Computed values

GGA-PBEsol gives TiIr2Au (P4/mmm) a lowest zone-center optical phonon frequency (negative if imaginary) of 103.8 cm⁻¹, a ρ<sub>ph</sub>(300 K) in the ab plane of 18.50 μΩ cm, a c-axis resistivity due to electron-phonon scattering at 300 K of 22.51 μΩ cm, an electron-phonon coupling constant λ of 0.321 and an electronic MFP λ<sub>e</sub> (T = 300 K) of 6.250 nm.
MACE-MPA-0+D3(BJ) (machine-learned potential) gives BiSb<sub>3</sub>P<sub>4</sub>O<sub>4</sub> (P1, No. 1) a lowest zone-center optical phonon frequency (negative if imaginary) of 35.08 cm⁻¹.
rev-vdW-DF2 predicts that CoMnZrGe (F-43m, No. 216) (remark: without LO-TO splitting) has a highest optical phonon frequency at Γ of 243 cm⁻¹.
AM05 predicts that AlCsSe<sub>3</sub> (Cc, No. 9) ((001) in-plane biaxial strain of +1.6%, no out-of-plane cell relaxation) has a calculated smallest direct gap of 1.791 eV.
SevenNet-0 (machine-learned potential) predicts that Au2ZnGeS3Te (Cm) (remark: doubtful: it relaxed to a cell whose proportions differ from the given one's by over 8%) has a lowest zone-center optical phonon frequency (negative if imaginary) of 30.70 cm⁻¹.
r²SCAN+D3(BJ) predicts that LaAlF6 (Fm-3m) has a lowest zone-center optical phonon frequency (negative if imaginary) of -36.63 cm⁻¹, an average ε<sub>∞</sub> of 1.906, a direction-averaged n(0) of 1.381 and an extraordinary minus ordinary refractive index of 0.000.
HSE gives AlGaInSb<sub>2</sub>As (Cc, No. 9) a cell volume per atom of 28.6 Å^3/atom.
GGA-PBEsol predicts that ordered Cd<sub>0.2</sub>Zn<sub>0.8</sub>Te (R3m, No. 160) (remark: doubtful) has an ε<sub>s</sub> of 11.5.